First-principles data

| compound | space group | system | functional | remark | result |
|---|---|---|---|---|---|
| Co | P6<sub>3</sub>/mmc | relaxed (0001)[1-100] shear, constant hydrostatic P = 8 GPa, stress and strain measured from the pressurized state | PBEsol | - | effective elastic constant of the slowest sound wave at shear strain γ = 8.8% 38.7 GPa |
| B diffusion into the Cu(100) surface | - | 1.7 B/nm², most stable surface site → most stable subsurface site within the top 2.15 Å | r2SCAN+rVV10 on rescaled rev-vdW-DF2 geometries | not checked against measurements | ZPE-uncorrected overall barrier 0.65 eV |
| hexagonal GaN | - | complex of a substitutional Be impurity at the Ga site and a substitutional Ca impurity at the Ga site, global-minimum configuration found for each charge state | HSE06 | the pair may not be bound; not checked against measurements | ΔE^f (q = -2, E<sub>F</sub> = E<sub>v</sub>, hydrostatic, ΔV/V<sub>0</sub> = -1.5%) 88 meV; ΔE^f (q = -2, E<sub>F</sub> = E<sub>v</sub>, hydrostatic, ΔV/V<sub>0</sub> = +1.5%) -95 meV; ΔE<sub>form</sub> (-2% biaxial strain, (001) plane, q = -2, E<sub>F</sub> at VBM) 101 meV; ΔE<sub>form</sub> (+2% biaxial strain, (001) plane, q = -2, E<sub>F</sub> at VBM) -505 meV; E<sub>form</sub>(ε = -1%) − E<sub>form</sub>(ε = 0), uniaxial σ ∥ [100], q = -2, E<sub>F</sub> = E<sub>V</sub>, lowest-energy orientation -64 meV; E<sub>form</sub>(ε = +1%) − E<sub>form</sub>(ε = 0), uniaxial σ ∥ [100], q = -2, E<sub>F</sub> = E<sub>V</sub>, lowest-energy orientation -113 meV |
| non-crystalline In-Zn oxide of metal composition In:Zn = 5:1 | - | O atom (bonded to 2 In and 2 Zn; 2.93 Å from the defect) at an O vacancy holding two H (charge 0; as two H on metals; the missing O was bonded to 3 In; nearest metals In at 2.0 Å, In at 2.3 Å, In at 2.5 Å, Zn at 2.9 Å and In at 3.4 Å) | HSE06 on r2SCAN geometries | such values missed their lab check; a learned potential made the glass | C_Q(¹⁷O) -0.99 MHz |
| short-circuited Ru(0001)/HfO<sub>2</sub>(111)/Ru(0001) capacitor with a polar Pca2_1 film | - | 6 cation planes thick, hcp Ru strained to fit the film, abrupt single-domain model, polarization counted from cubic fluorite, with 1/2 N added for each outermost cation at its top interface, at the top electrode | RPBE on r2SCAN+rVV10 geometries | the same calculation in r2SCAN+rVV10 missed its lab check; includes any change in the interface's bonding | electron barrier change ΔΦ<sub>n</sub> upon polarization switching (away from the electrode minus toward it) -0.02 eV |
| polar orthorhombic (Pca21) ZrO<sub>2</sub> with La on 6.25% of the cation sites and Ta on 6.25% of the cation sites | - | epitaxially strained to the (001) plane of the polar phase at -2% biaxial strain, in its own lowest-energy orientation, single Zr<sub>28</sub>La<sub>2</sub>Ta<sub>2</sub>O<sub>64</sub> SQS | LDA | not checked against measurements | energy relative to the polar orthorhombic Pca2_1 film -23.2 meV per formula unit |
| N(CH<sub>3</sub>)<sub>2</sub>(ads) → CH<sub>3</sub>NCH<sub>2</sub>(ads) + H(ads) on Al<sub>3</sub>Ta(110) (Al termination, O precoverage 8.6 nm⁻²) | - | surface cell area 1.4 nm² | RPBE//rev-vdW-DF2 | the layer has a lower arrangement that the search missed; the surface itself rearranges; counts from the reactant's rearranged layer; the search may have missed a lower arrangement of the layer | TS energy shift, covered minus clean surface, gas-referenced -0.21 eV |
| lone lead atom on a free-standing one-layer h-BN membrane with a 21.8° pentagon/heptagon tilt grain boundary of the N-N bonded type | - | - | RPBE on r2SCAN+rVV10 geometries | the same calculation in r2SCAN+rVV10 missed its lab check | binding strength at the deepest site, measured from the isolated atom (positive if bound) 1.08 eV; saddle-point energy for passing through, measured from the free-atom limit 3.98 eV; most favourable site energy, adatom on the perfect sheet taken as zero -1.06 eV; energy of the penetration transition state referenced to the adatom on the pristine sheet 3.99 eV |